Simulation summary

Crystal & System & Functional & Remark & Energy of the transition state less that on the clean surface, both relative to the gas [eV] \\
\hline
the reaction Ru(acac)2(CO)2* → Ru(acac)2(CO)* + CO* on Ru(0001) precovered with 1.9 acac per nm² & 1.59 nm² cell, acac: acetylacetonate & optB88-vdW//rev-vdW-DF2 & the same calculation in rev-vdW-DF2 missed its lab check on clean surfaces' barriers; the saddle has no imaginary mode on a rigid slab; it binds differently on the clean surface & 0.89 \\
MoCl₅* → MoCl₄* + Cl* on Mo(110) already carrying 7.1 × 10¹⁴ CH₃/cm² & cell cross-section 1.12 nm^2 & rev-vdW-DF2 & this method missed its lab check on clean surfaces' barriers; the layer rearranges into a higher form than its reference, and a lower one may exist; the clean surface's value is doubtful & 4.68 \\
HCOOH* → HCOO* + H* on Rh(111) already carrying 9.9 × 10¹⁴ CO/cm² & cell cross-section 1.01 nm^2 & r2SCAN+rVV10//rev-vdW-DF2 & the same calculation in rev-vdW-DF2 missed its lab check on clean surfaces' barriers; the barrier may be too high, as the path starts above the reactants' lowest state; the slab's lower magnetic state isn't used; the clean surface's value is doubtful & 0.37 \\
NH₃* → NH₂* + H* on EtCp-precovered Ir(111) (1.2 EtCp/nm²) & cell cross-section 1.61 nm^2 & rev-vdW-DF2 & this method missed its lab check on clean surfaces' barriers; the clean surface's cell may differ in width & 0.15 \\